Calculated properties

Calculations on silicon-site vanadium adjacent to silicon-site scandium in 4H-carborundum (ground-state configuration in each charge state) with HSE06 (remark: not checked against measurements) yield a V_rel (q = 0) of 11.3 Å^3, a rate of change of formation energy with (001) in-plane biaxial tensile strain at charge 0 of -370 meV/%, a strain sensitivity of the defect formation energy under [100] uniaxial tensile stress, signed minimum over orientations (q = 0) of -151 meV/% and a strain derivative of the defect formation energy for uniaxial stress along [100] (tensile strain positive), charge state 0, maximum over defect orientations of -136 meV/%.
With optB88-vdW//rev-vdW-DF2, we obtain for the reaction Ti(N(CH3)2)2Cl2* + H* → Ti(N(CH3)2)Cl2* + HN(CH3)2* on Al-terminated γ-TiAl(110) precovered with 6.6 H per nm² (periodic surface cell of 1.37 square nanometres) (remark: the same calculation in rev-vdW-DF2 missed its lab check on clean surfaces' barriers; the layer rearranges into a lower form than its reference; the layer has a lower arrangement that the search missed; the barrier may be too low, as DFT didn't follow the whole path; DFT didn't follow the whole path) a transition-state energy relative to the separately adsorbed reactants of 1.93 eV.
Calculations on an O atom (bonded to 2 In and 1 Ga; 3.10 Å from the defect) at an O vacancy holding one H (charge +1; as H on metal; the missing O was bonded to 4 In; nearest metals In at 2.0 Å, In at 2.0 Å, In at 2.3 Å, In at 3.6 Å and In at 3.6 Å) in amorphous In-Ga-Zn-O (In:Ga:Zn = 5:1:3) with HSE06 on r2SCAN geometries (remark: such values missed their lab check; a learned potential made the glass) yield a nuclear quadrupole coupling constant C_Q of ¹⁷O of 5.80 MHz.
Calculations on an MFM capacitor of tetragonal (P4mm) PbZr0.5Ti0.5O3 (001) with its Ni-terminated NiAl(001) top and bottom electrodes shorted (16 cation planes thick, ending in (Zr,Ti)O2 below and PbO above, ordered alloy, CsCl-type NiAl strained to fit the film, abrupt single-domain model, polarized away from the top interface) with HSE06 band edges on the r2SCAN+rVV10 line-up (remark: this method missed its lab check; carriers spilled into the film in r2SCAN+rVV10, so barriers and fields reflect a pinned band edge, not the interface) yield an electron Schottky barrier height with polarization pointing away from the interface of 1.92 eV, a Φn (P pointing toward the interface) of 0.15 eV, a depth of the valence-band maximum below the electrode Fermi level (P away from the interface) of 1.64 eV and a p-type Schottky barrier with polarisation pointing towards the interface of 3.41 eV.
Calculations on aluminum-site tungsten in Al1 Ga3 P4 (space group P-43m, cubic) (alloy with an ordered atomic arrangement) with HSE06 (remark: spin-orbit coupling matters here, and is left out; less sure for a partly filled d or f shell) yield a donor level (+/0) above Ev of 1.18 eV, a donor ionization energy (+/0) of 1.11 eV, an acceptor ionization energy (0/-) of 1.69 eV and an acceptor level (0/-) below Ec of 0.60 eV.
With r2SCAN+rVV10, we obtain for a surface O atom (bonded to 2 Hf, and to Cl of the adsorbate; 0.2 Å below the adsorbate-free surface's top heavy atom) beside reacted ClF3 (split into ClF2 (on O) and F (on Hf)) on fluorinated monoclinic HfO2(001), with 7.6 bridging F per nm² (coverage 0.95 per nm²) (remark: one of several forms of this termination; the surface is metastable, as it has a lower form; other products may be lower) a distance from O to its nearest bonded Hf neighbour of 2.07 Å, a longest O–Hf bond length of 2.08 Å and an O(surface)-Cl(adsorbate) bond distance of 1.85 Å.
With CCSD(T)//ωB97X-D3(BJ), we obtain for the formation of CuH(CH3O)I from CuI and CH3OH by gas-phase oxidative addition (remark: the same calculation in ωB97M-V missed its lab check on transition metals' reaction enthalpies; a large T1 diagnostic; a species has a lower, rearranged form; a species is a high-lying triplet, not what would really form) an enthalpy of reaction at 298 K of 246.2 kJ mol⁻¹.
Calculations on a surface N atom (bonded to 3 Al, and to Si of the adsorbate; 0.2 Å above the adsorbate-free surface's top heavy atom) beside reacted SiHCl3 (split into Cl2HSi (on Al and N) and Cl (on Al)) on clean (10-10) surface of AlN (at a coverage of 1.08/nm²) with r2SCAN+rVV10 (remark: other products may be lower) yield a distance from N to its nearest bonded Al neighbour of 1.96 Å, a longest N–Al bond length of 1.98 Å and a N(surface)-Si(adsorbate) bond distance of 1.72 Å.
With rev-vdW-DF2, we obtain for O occupying interstitial sites beneath the TiN(100) surface (weakest-bound O at 5.6 atoms/nm² (4/cell), most stable subsurface site at depth ≤ 2.15 Å, others still adsorbed) (remark: a host atom moved far off its site) a smallest of the three oxygen vibration frequencies in the rigid-lattice approximation of 296 1/cm, a middle of the three vibrational frequencies of O (host atoms fixed) of 362 1/cm and a highest of three vibrational eigenfrequencies with only the O atom free to move of 518 1/cm.
With HISS, we obtain for a nitrogen dangling bond with three Ga neighbours plus an added F atom, near the interface of SiO2 grown on the polar faces of GaN (N-face GaN(000-1)/SiO2, interface no. 2, 1.1 Å on the GaN side) (remark: one site in one model; a lower structure may be missing; the passivant doesn't stay bonded at the defect; the defect moves or rebonds away from this site; the same calculation in HSE06 missed its lab check) a thermodynamic charge transition level ε(0/-2) referenced to the GaN valence band maximum of 2.66 eV.
Calculations on heavily doped CdTe (F-43m) with 3.12% substitution of Cd by Al ([Al] = 4.5×10²⁰ cm⁻³) (neutral dopant repeated periodically, cell clamped at the dopant-free r2SCAN+rVV10 lattice, SO coupling ignored) with TASK on r2SCAN geometries (remark: not checked against measurements) yield a number of delocalised electrons contributed per dopant of 1.
Calculations on V_O + N near the interface of a-HfO2 on a-In3GaZn2O8 (2.9 Å deep in a-In3GaZn2O8, measured from interface 1) with HSE06 (remark: one site in one model; the passivant doesn't stay bonded at the defect; includes a wider rearrangement of the stack; its depth differs with its charge; this method missed its lab check) yield an Et − Ev (+5/+4), a-In3GaZn2O8 of 1.07 eV.
Calculations on molybdenum-site niobium in Al1 Mo3 (space group Pm-3n, cubic) (Δμi ≤ 0 and vacancy E_f ≥ 0 as the only bounds on the rich limits, no limits from other compounds) with RPBE on r2SCAN geometries (remark: not checked against measurements) yield a solution energy of Nb under Mo-rich conditions, relative to bulk Nb of -0.15 eV and a solution energy of Nb under Al-rich conditions, relative to bulk Nb of -0.46 eV.
With HSE06-D3(BJ) on r2SCAN+rVV10 geometries, we obtain for one Ar atom on free-standing graphene with a trivacancy (remark: r2SCAN+rVV10 missed its lab check on the few such cases measured; assumes that the spin changes freely; partly strain, at r2SCAN+rVV10's lattice constant) an activation barrier Ea for the physisorbed species to penetrate the sheet of 4.75 eV.
Calculations on the hydrogen interstitial adjacent to aluminum-site magnesium in alpha-aluminium oxide (overall spin moment 1 μB when the defect charge is -1, 0 μB when it is -2, metastable arrangement when it is -1) with DD-r2SCAN (remark: one charge is never the lowest (negative U); the pair isn't bound at some charges) yield a double acceptor level (-/2-) above Ev of 6.40 eV and a double acceptor level (-/2-) below Ec of 3.74 eV.
With r2SCAN, we obtain for an O atom (bonded to 2 In and 2 Ga; to 1 In and 2 Ga without the defect; 3.80 Å from the defect) at interstitial H (charge -1; as a hydroxyl; nearest metals Ga at 2.5 Å, Ga at 2.6 Å, In at 2.6 Å, Ga at 2.8 Å and In at 2.8 Å) in amorphous ternary oxide containing indium and gallium in a mole ratio of 1 to 2 (remark: not checked against measurements; a learned potential made the glass; metals trap two of the electrons, and in HSE06 such forms are almost never as stable as charge +1; includes a lasting rearrangement of the glass; without the cell's charged background, about 0.2 eV higher per unit of positive charge; with the core hole its sign may differ) a ΔEB(O 1s, initial state) with respect to the pristine-film O average of -0.38 eV and an initial-state O 1s core-level binding energy shift relative to the same atom in the defect-free structure of 0.29 eV.
Calculations on the Si–N bond-breaking reaction between H3PO4 and Si(NH2)2(OH)-NHSiH3 (silicon nitride in the cluster approximation) under aqueous conditions (extra explicit waters: 4, etchant: 1 M, mechanism: associative) with ωB97M-V/C-PCM//B3LYP-D4 (remark: this method missed its lab check; in ωB97M-V/SMD it lies below a neighboring minimum, so is no barrier from that side) yield a relative Gibbs energy of TS4 (hydrogen transfer, 25 °C, separated reactants taken as zero) of -31.3 kJ mol⁻¹.
Calculations on SiO2 (space group P41212) (α-cristobalite structure, in tension along [100], other stresses relaxed) with r2SCAN yield a [010] lateral strain at a longitudinal tensile strain of 8.8% of 0.0 %, a [010] lateral strain at a longitudinal tensile strain of 9.1% of 0.0 %, a [010] lateral strain at a longitudinal tensile strain of 9.4% of 0.0 %, a [010] lateral strain at a longitudinal tensile strain of 10% of 0.1 %, a [010] lateral strain at a longitudinal tensile strain of 12.5% of 0.4 % and a [010] lateral strain at a longitudinal tensile strain of 15% of 0.6 %.
Calculations on a Ga atom (bonded to 4 O; 3.22 Å from the defect) at an O vacancy (charge +2; the missing O was bonded to 2 Ga and 1 Zn; nearest metals Zn at 1.9 Å, Ga at 2.5 Å, Ga at 2.8 Å, Ga at 2.8 Å and Ga at 3.2 Å) in amorphous Ga-Zn oxide (Ga:Zn = 2:1) with r2SCAN (remark: such values missed their lab check; a learned potential made the glass) yield a C_Q(⁷¹Ga) of 14.8 MHz and an electric-field-gradient (EFG) asymmetry η of 0.64.
Calculations on As-doped wurtzite GaN (4.17% anion substitution) (mechanically free, Ga48N46As2 cell, homogeneous polarity inversion along the layered hexagonal pathway) with HSE06 on r2SCAN+rVV10 geometries (remark: not checked against measurements) yield an energy barrier for polarization reversal of 514.6 meV per formula unit.
With RPBE on rescaled r2SCAN geometries, we obtain for a free-standing wire, 0.57 nm across and running along [100], of W2N (ditungsten nitride) (space group I4_1/amd, tetragonal) (9 atoms per unit cell, composition W6N3, T = 300 K, transport along the wire axis) (remark: not checked against measurements; partly reconstructed from the ideal cut; very sensitive to the Fermi level) a ballistic conductance Gb of 0.470 G₀, an area-normalized ballistic conductance of 0.142 ×10¹⁵ S/m², a per-area ballistic conductance ratio (G/A)/(G/A)_bulk of 0.160, a conductivity ratio σ/σ_bulk assuming equal, constant relaxation times of 0.0712 and a majority-spin fraction of the ballistic conductance of 67 %.
With r2SCAN, we obtain for Y-Mo co-doped m-HfO2 (P21/c), 6.25 cat% Y and 3.12 cat% Mo (fully relaxed, single Hf29Y2MoO64 SQS) (remark: not checked against measurements) an ε∞ (mean) of 4.64.
Calculations on Mn migration by the vacancy mechanism in Ti2AlN (space group P63/mmc) (on Al's site, paired with a vacancy of Al) with RPBE on r2SCAN geometries (remark: the same calculation in r2SCAN missed its lab check; diffusion in real samples may be far faster) yield an activation energy of diffusion with equilibrium vacancies, referenced to bulk Al of 3.69 eV.
Calculations on an O atom (bonded to 4 Zn at 1.94 to 2.05 Å) in amorphous ternary oxide containing indium and zinc in a mole ratio of 1 to 3 (quenched structure 5, no defects) with LAK on r2SCAN geometries (remark: such values missed their lab check; a learned potential made the glass; the sign means little, as η is near 1) yield a nuclear quadrupole coupling constant C_Q of ¹⁷O of -2.22 MHz.